r2SCAN+rVV10 predicts that triclinic C₁₃H₁₈N₂O₇ (space group P1) has a m*_DOS (electrons) of 22 m₀, a 300 K effective density of conduction-band states N_C of 2.6e+21 cm^-3, a CB1–CB2 separation of 0.95 eV, an effective mass of holes of 13 m₀, a valence-band density-of-states effective mass of 12 m₀ and an effective density of states in the valence band at room temperature of 1e+21 cm^-3.
r²SCAN gives tetragonal Al₂PdRhLa (space group P4/nmm) a mean Bader atomic volume of lanthanum of 21.6 Å^3, a mean Bader atomic volume of palladium of 31.0 Å^3, a mean Bader atomic volume of rhodium of 24.9 Å^3 and a mean Bader atomic volume of aluminum of 9.3 Å^3.
r²SCAN gives hexagonal Sn₃Rh₉Y₃P₂ (space group P-62m) a 5p orbital population per Sn atom (occupied states) of 2.7, a band center ε_5p − E_F of occupied Sn states of -3.90 eV, a 3p orbital population per P atom (occupied states) of 3.4 and a band center ε_3p − E_F of occupied P states of -5.73 eV.
r²SCAN gives monoclinic AuPtSr₂ (space group P2₁/m) a C44 of 31.4 GPa, a C55 of 22.1 GPa, a C66 of 29.3 GPa, a C15 of 2.9 GPa, a C25 of 0.3 GPa and a C35 of 1.7 GPa.
r²SCAN gives La2ScSi2 (space group P4/mbm) an EFG tensor eigenvalue V_zz for La of 9.95 ×10²¹ V/m², an electric field gradient asymmetry η at the lanthanum nucleus of 0.06, a La NQCC (absolute value) of 49.6 MHz, a highest-frequency La NQR line of 10.6 MHz, an EFG tensor eigenvalue V_zz for Sc of 3.41 ×10²¹ V/m² and an electric field gradient asymmetry η at the scandium nucleus of 0.00.
HSE06 gives Ca2HfTiN4 (space group P2/m) a calculated band gap E_g of 1.1 eV.
r2SCAN shifted to the HSE06 gap predicts that tetragonal Cu₂Bi₂O₂SeS (space group P4mm) has a calculated energy difference ΔE (absorption onset minus band gap) of 0.17 eV, an absorption threshold for vertical transitions at α = 10 μm⁻¹ of 2.31 eV, an α_direct at λ = 589 nm of 4.9 per μm and an ideal solar cell efficiency for a 0.5 μm thick absorber with direct absorption only of 27.6 %.
r²SCAN predicts that Ba2PaIrO6 (space group Fm-3m) has a 5d orbital population per Ir atom (occupied states) of 7.0, a centre of gravity of the occupied Ir 5d states with respect to the top of the valence band of -2.57 eV, a 2p orbital population per O atom (occupied states) of 4.8 and a centre of gravity of the occupied O 2p states with respect to the top of the valence band of -4.22 eV.
r²SCAN gives Na3Pd3In2 (space group P-62m) an interband imaginary permittivity ε″ at 0.5 eV of 46, an interband imaginary permittivity ε″ at 0.75 eV of 33, an interband imaginary permittivity ε″ at 1 eV of 28, an interband imaginary permittivity ε″ at 1.25 eV of 16, an interband imaginary permittivity ε″ at 1.5 eV of 10 and an interband imaginary permittivity ε″ at 2 eV of 11.
r2SCAN+U predicts that KCeCr2O8 (space group P-3m1) has an average volume per atom of 18 Å³ per atom.
r²SCAN predicts that orthorhombic Ga₅Pt₃Mg₂ (space group Cmc2₁) has a 5d orbital population per Pt atom (occupied states) of 9.1, a band center ε_5d − E_F of occupied Pt states of -3.96 eV, a 4s orbital population per Ga atom (occupied states) of 1.2, a band center ε_4s − E_F of occupied Ga states of -6.82 eV, a 4p orbital population per Ga atom (occupied states) of 2.3 and a band center ε_4p − E_F of occupied Ga states of -3.97 eV.
r2SCAN+U predicts that rhombohedral NiCu₃Rb₂F₁₂ (space group R-3m) has a Ni local moment of 1.72 Bohr magnetons.